{"compound": "rhombohedral CdZnTeSe", "space_group": "No. 160", "method": "AMSET without the carriers' screening of phonons (r2SCAN's bands fitted to HSE06's, with spin-orbit coupling)", "POP share of the total hole scattering rate at 600 K (pure crystal) [%]": 95, "ratio of the maximum p-type power factor along the best axis to the worst-axis power factor at the same carrier concentration (AMSET, 600 K)": 1.9, "doping-optimised p-type AMSET power factor along the most favourable axis at 600 K [μW/(cm K²)]": 10.9, "σ (p = 10¹⁹ cm⁻³, 600 K, AMSET) [S/cm]": 39, "AMSET-calculated mobility at 600 K for a hole concentration of 10¹⁹ cm⁻³ [cm²/(V s)]": 24}
{"compound": "tetragonal Cu4CdZnSn2S8", "space_group": "No. 111", "method": "AMSET without the carriers' screening of phonons (r2SCAN's bands fitted to HSE06's, with spin-orbit coupling)", "POP share of the total hole scattering rate at 600 K (pure crystal) [%]": 92, "ratio of the maximum p-type power factor along the best axis to the worst-axis power factor at the same carrier concentration (AMSET, 600 K)": 1.7, "doping-optimised p-type AMSET power factor along the most favourable axis at 600 K [μW/(cm K²)]": 31.6, "σ (p = 10¹⁹ cm⁻³, 600 K, AMSET) [S/cm]": 28, "AMSET-calculated mobility at 600 K for a hole concentration of 10¹⁹ cm⁻³ [cm²/(V s)]": 17}
{"compound": "cubic Ca6Sn2NF", "space_group": "No. 225", "method": "AMSET without the carriers' screening of phonons (r2SCAN's bands fitted to HSE06's, with spin-orbit coupling)", "POP share of the total hole scattering rate at 600 K (pure crystal) [%]": 98, "ratio of the maximum p-type power factor along the best axis to the worst-axis power factor at the same carrier concentration (AMSET, 600 K)": 1.0, "doping-optimised p-type AMSET power factor along the most favourable axis at 600 K [μW/(cm K²)]": 15.7, "σ (p = 10¹⁹ cm⁻³, 600 K, AMSET) [S/cm]": 170, "AMSET-calculated mobility at 600 K for a hole concentration of 10¹⁹ cm⁻³ [cm²/(V s)]": 106}
{"compound": "tetragonal MgGeAs2", "space_group": "No. 122", "method": "AMSET without the carriers' screening of phonons (r2SCAN's bands fitted to HSE06's, with spin-orbit coupling)", "POP share of the total hole scattering rate at 600 K (pure crystal) [%]": 93, "ratio of the maximum p-type power factor along the best axis to the worst-axis power factor at the same carrier concentration (AMSET, 600 K)": 1.1, "doping-optimised p-type AMSET power factor along the most favourable axis at 600 K [μW/(cm K²)]": 24.5, "σ (p = 10¹⁹ cm⁻³, 600 K, AMSET) [S/cm]": 86, "AMSET-calculated mobility at 600 K for a hole concentration of 10¹⁹ cm⁻³ [cm²/(V s)]": 54}